Task: estimate the r²SCAN+U result for CrNiO<sub>3</sub> (P-1).
Answer: ρ<sub>calc</sub> 5.50 g/cc